V$_2$Se$_3$ (No. 167)
functional: DFT-LDA
remark: not the ground state; doubtful: it includes the strain energy of another functional's geometry
E$_{form}$: -0.69 eV per atom

Pt$_3$S$_2$Se$_2$Te$_2$ (No. 156)
functional: rVV10
E$_{form}$: -0.34 eV per atom

TaNbMo4 (P-3m1)
functional: hybrid DFT (HSE06)
E$_{form}$: -0.11 eV per atom

Y3Cu3SiGe2 (P-62m)
functional: optPBE-vdW
E$_{form}$: -0.65 eV per atom

HfTiW (No. 74)
functional: SCAN
remark: doubtful: it includes the strain energy of another functional's geometry
E$_{form}$: -0.02 eV per atom

NiMgGa (Amm2)
functional: DFT (r2SCAN)
E$_{form}$: -0.24 eV per atom

SrMg$_5$Sb$_4$ (No. 164)
functional: PET-OMAD-S (machine-learned potential)
E$_{form}$: -0.57 eV per atom

CaBe2PAs (I4mm)
functional: TM
E$_{form}$: -0.62 eV per atom

TaNiCuAl (No. 216)
functional: hybrid DFT (HSE06)
E$_{form}$: -0.28 eV per atom

NbMo$_5$Ir$_2$ (No. 115)
functional: OFR2
remark: doubtful: it includes the strain energy of another functional's geometry
E$_{form}$: -0.16 eV per atom

CuAgMnSiTe4 (I-4)
functional: DFT (r2SCAN)
E$_{form}$: -0.22 eV per atom

WAl (No. 63)
functional: PET-MAD-S 1.6 (machine-learned potential)
E$_{form}$: -0.01 eV per atom

BaPt$_2$Ga$_2$ (No. 139)
functional: SevenNet-0 (machine-learned potential)
E$_{form}$: -0.84 eV per atom

MgY$_3$O (No. 221)
functional: r2SCAN+rVV10
E$_{form}$: -1.36 eV per atom

MgLa$_2$GeO$_6$ (No. 12)
functional: DFT (r2SCAN)
E$_{form}$: -3.12 eV per atom

MoSnPt$_2$Se$_8$ (No. 10)
functional: hybrid DFT (HSE06)
remark: doubtful: it includes the strain energy of another functional's geometry
E$_{form}$: -0.35 eV per atom

VB2 (R-3m)
functional: vdW-DF-cx
remark: doubtful: it includes the strain energy of another functional's geometry
E$_{form}$: -0.67 eV per atom
experimental value: VB2 (P6/mmm): formation enthalpy = -48.7 kcal/mol (298 K)

AgCdInSe$_3$ (No. 8)
functional: r2SCAN+D3(BJ)-ATM
E$_{form}$: -0.58 eV per atom

Y2O2Te (P-3m1)
functional: hybrid DFT (HSE06)
E$_{form}$: -3.11 eV per atom

Li$_2$CdSnS$_3$Se (No. 8)
functional: DFT (PBEsol)
E$_{form}$: -0.84 eV per atom

NaNbS2 (P-6m2)
functional: MACE-MPA-0+D3(BJ) (machine-learned potential)
E$_{form}$: -1.38 eV per atom

WNi$_6$In (No. 123)
functional: hybrid DFT (HSE06)
remark: doubtful: it includes the strain energy of another functional's geometry
E$_{form}$: 0.01 eV per atom

Ta$_3$Rh (No. 223)
functional: DFT (r2SCAN)
E$_{form}$: -0.36 eV per atom

SrZrCo$_2$ (No. 123)
functional: DFT (r2SCAN)
E$_{form}$: 0.13 eV per atom